Simulation summary

Within harmonic transition-state theory on optB88-vdW//rev-vdW-DF2, breakdown of B2 already adsorbed on mixed cobalt/silicon-terminated CoSi(100) into 2 adsorbed boron atoms (remark: the same calculation in rev-vdW-DF2 missed its lab check on barriers; the saddle has no imaginary mode on a rigid slab; a lower path, on which other bonds change too, may exist; the barrier may be far too high, as the path may not begin at the reactant's lowest pose) is found to have a 300 °C reverse rate constant per site at unit coverages, log10(k/s⁻¹) of 10.7.

Within harmonic transition-state theory on RPBE//rev-vdW-DF2, NH3(ads) → NH2(ads) + H(ads) on Mo(321) at a C precoverage of 9.0 nm⁻² (A = 1.11 nm²) (remark: the surface itself rearranges; the layer rearranges into a higher form than its reference, and a lower one may exist; the search may have missed a lower arrangement of the layer; may include a further rebuilding of the surface) is found to have a 300 °C reverse rate constant per site at unit coverages, log10(k/s⁻¹) of 0.0.

surface decomposition of PF3* to PF2* + F* on the Al termination of RuAl(100) was studied in harmonic transition-state theory on RPBE//rev-vdW-DF2 (remark: the saddle has no imaginary mode on a rigid slab), where its 300 °C reverse rate constant per site at unit coverages, log10(k/s⁻¹) equals 6.6 and its log10 of the reaction probability per incident gas molecule at 300 °C equals 0.0.

the fragmentation of adsorbed SiH2Cl2 into adsorbed SiHCl2 and one hydrogen adatom on the Si-terminated (111) face of C54 TiSi2 precovered with chlorine at an areal density of 10.3 atoms/nm² (A = 1.36 nm²) was studied in harmonic transition-state theory on rev-vdW-DF2 (remark: this method missed its lab check on clean surfaces' barriers; the surface itself rearranges; the layer rearranges into a higher form than its reference, and a lower one may exist; an adsorbed state may be short-lived; the layer rearranges into a lower form than its reference; the layer has a lower arrangement that the search missed; counts from the reactant's rearranged layer; the top may be too high, as its layer is in a higher form than the reactant's; may include a further rebuilding of the surface), where its 300 °C reverse rate constant per site at unit coverages, log10(k/s⁻¹) equals -1.2.

the elementary step BBB* → B2* + B* at the Al/Ni-terminated (110) surface of NiAl was studied in harmonic transition-state theory on rev-vdW-DF2 (remark: this method missed its lab check on barriers; the surface itself rearranges; the saddle has no imaginary mode on a rigid slab), where its 300 °C reverse rate constant per site at unit coverages, log10(k/s⁻¹) equals 4.1.

Within harmonic transition-state theory on RPBE//rev-vdW-DF2, the Mo(NH2)(OH)(ad) → Mo(H2O)(NH)(ad) step on the Mo/N termination of β-Mo2N(001) is found to have a log10 of the reverse rate constant in s⁻¹ at 300 °C of 9.9.

Within harmonic transition-state theory on rev-vdW-DF2, C2H4(ads) → CH2CH(ads) + H(ads) on Ir(111) at a C precoverage of 3.9 nm⁻² (A = 1.03 nm²) (remark: this method missed its lab check on clean surfaces' barriers; the layer rearranges into a lower form than its reference; the search may have missed a lower arrangement of the layer) is found to have a 300 °C reverse rate constant per site at unit coverages, log10(k/s⁻¹) of 9.6.

the surface step Ta(CH3)3Cl2* + H* ⟶ Ta(CH3)2Cl2* + CH4* on TaSi2(10-12) terminated by Si was studied in harmonic transition-state theory on optB88-vdW//rev-vdW-DF2 (remark: the same calculation in rev-vdW-DF2 missed its lab check on barriers; the surface itself rearranges), where its 300 °C reverse rate constant per site at unit coverages, log10(k/s⁻¹) equals -3.5.

the elementary step AlHF* → AlF* + H* at the Al/Co-terminated (110) surface of CoAl was studied in harmonic transition-state theory on r2SCAN+rVV10//rev-vdW-DF2 (remark: the same calculation in rev-vdW-DF2 missed its lab check on barriers; the slab's lower magnetic state isn't used), where its 300 °C reverse rate constant per site at unit coverages, log10(k/s⁻¹) equals 11.9.

the reaction WBr4* → WBr3* + Br* on Si-terminated tetragonal WSi2(112) was studied in harmonic transition-state theory on r2SCAN+rVV10//rev-vdW-DF2 (remark: the same calculation in rev-vdW-DF2 missed its lab check on barriers; the saddle has no imaginary mode on a rigid slab; the saddle is mainly another motion than the bond's breaking; further bonds break past the saddle), where its 300 °C reverse rate constant per site at unit coverages, log10(k/s⁻¹) equals -8.6.

Within harmonic transition-state theory on RPBE//rev-vdW-DF2, surface decomposition of SiF3CH3* to SiF2CH3* + F* on the Si termination of Mo3Si(110) is found to have a 300 °C reverse rate constant per site at unit coverages, log10(k/s⁻¹) of 3.3 and a log10 of the reaction probability per incident gas molecule at 300 °C of -15.0.

the reaction Ni(iPr-dad)2* + O* → Ni(CH3CH(CH3)NCHCHNC(CH3)CH3)(iPr-dad)* + OH* on Ni(111) (iPr-dad: 1,4-diisopropyl-1,4-diazabutadiene) was studied in harmonic transition-state theory on r2SCAN+rVV10//rev-vdW-DF2 (remark: the same calculation in rev-vdW-DF2 missed its lab check on barriers; its magnetic state may differ from rev-vdW-DF2's), where its 300 °C reverse rate constant per site at unit coverages, log10(k/s⁻¹) equals -1.5.